DFT results

At the MGGAC level, CsGeSbBr6 (#149) (remark: doubtful) shows a mh* (harmonic average over directions) of 4.960 m_0. According to DFT-r2SCAN, Ta2Mo2Si2BC5 (#8) (two solute atoms near each other) has a mean density of states in a window of roughly ±0.4 eV centred on EF of 0.459 states/eV per atom. At the DFT-PBEsol level, Ca2IrRhAl (Imm2) shows a mean density of states in a window of roughly ±0.4 eV centred on EF of 0.471 states/eV per atom, a shear modulus (VRH average) of 40.28 GPa, an E_VRH of 105.4 GPa, a ν_VRH of 0.309, a vL (polycrystal) of 4.666 km/s and a speed of sound (shear waves, polycrystal) of 2.455 km/s. According to DFT-r2SCAN, the (100) facet of Pb5S3SeTe (#44) (8.5 Å thick) has a γ_surf of 0.25 J m-2. According to PET-OMAD-S (machine-learned potential), an Ag_{Si} center in Ti5Si3 (#193) (1/12 substitution) has a substitutional energy of 2.99 eV. At the PET-OMat-S (machine-learned potential) level, La6NiSn2 (Fm-3m) shows a lowest zone-center optical phonon frequency (negative if imaginary) of 31.39 1/cm. At the MACE-MPA-0 (machine-learned potential) level, CaIrO3 (R-3) shows a formation enthalpy of -1.78 eV per atom. At the DFT-PBEsol level, a neutral Ti vacancy in TiIrGe (P-6m2) (36-atom cell, from the pure elements) shows an E_f of 3.18 eV.